- face-centered cubic titanium(001) slab, film thickness 6.1 Å: r2SCAN electronic DOS in a window of about ±0.2 eV centered on the Fermi energy 2.201 states/eV per atom
- orthorhombic scandium diboride (space group Cmmm): PBEsol unit-cell parameter a 3.125 angstrom, cell parameter along the b axis 5.415 angstrom, lattice constant c 3.484 angstrom, crystal density 3.751 g/cm³, ⟨d_NN⟩ 2.039 angstrom, mean separation ⟨d⟩ between scandium and its 12 closest neighbors 2.508 angstrom [experimental value: ScB2 (hexagonal, P6/mmm): density 3.67 g/cm³]
- silicon-II(110) slab, film thickness 10.2 Å: LDA (remark: doubtful: it includes the strain energy of another functional's geometry) specific surface energy 1.4 J/m2 [experimental value: Si (Fd-3m): surface energy 1.81 J/m² (single crystal, (110) face, double cantilever beam)]
- SnSiGe2 (space group Pmm2): r2SCAN electronic DOS in a window of about ±0.4 eV centered on the Fermi energy 0.030 states/eV per atom, SnGe–SiGe mixing energy (Pmma endmembers as reference) 46.05 meV/atom
- rhombohedral MnNb(10-10) slab (space group R-3m), film thickness 6.0 Å: PBE (remark: doubtful) electronic DOS in a window of about ±0.2 eV centered on the Fermi energy 1.258 states/eV per atom
- orthorhombic TiHfSi2 (space group Pmn21), Al_Si defect (next to 3 Hf, 2 Si and 4 Ti), site fraction 1/16: r2SCAN unit-cell parameter a 3.712 angstrom, cell parameter along the b axis 6.690 angstrom, lattice constant c 5.142 angstrom, mean dopant–neighbour distance over the 9 closest atoms 2.674 angstrom, relative change in mean atomic volume 0.763 %
- In6Al (space group C2/m), (100) surface, 5.8 Å film: PBE electronic DOS in a window of about ±0.2 eV centered on the Fermi energy 0.526 states/eV per atom
- tetragonal PtCaSi3 (space group I4mm): rev-vdW-DF2 electronic DOS in a window of about ±0.4 eV centered on the Fermi energy 0.288 states/eV per atom
- BeCd4Se2Te3 (space group Cm), (010) surface, 6.5 Å film: r2SCAN electron affinity 3.7 eV
- orthorhombic Au5Pt3Sr8As8 (space group Amm2): PBE crystal density 7.933 g/cm³, ⟨d_NN⟩ 2.795 angstrom, unit-cell parameter a 8.870 angstrom, cell parameter along the b axis 8.819 angstrom, lattice constant c 15.36 angstrom, mean separation ⟨d⟩ between platinum and its 3 closest neighbors 2.497 angstrom
- monoclinic Mo2WZrSe2Te6 (space group Pm): r2SCAN+rVV10 electronic DOS in a window of about ±0.4 eV centered on the Fermi energy 0.384 states/eV per atom
- orthorhombic Hf3CN2 (space group Immm): SevenNet-l3i5 (machine-learned potential) (remark: without LO-TO splitting) top zone-centre optical mode 616 cm-1
- m-hafnium oxide(010) slab, film thickness 7.8 Å: PBE electron affinity 1.9 eV [experimental value: HfO2 (phase not stated): electron affinity 2.7 eV]
- L10 iron palladium(110) slab (space group P4/mmm), film thickness 9.4 Å: CHGNet 0.3.0 (machine-learned potential) specific surface energy 0.9 J/m2
- rhombohedral gallium phosphide(11-20) slab (space group R-3m), film thickness 7.8 Å: PBE+D3(BJ) specific surface energy 1.0 J/m2 [experimental value: GaP (F-43m): surface energy 2 J/m² (single crystal, (111) face, indentation bend fracture)]
- rhombohedral Li2HCl (space group R-3m): r2SCAN (remark: doubtful) hole effective mass (harmonic mean over directions) 0.863 m_e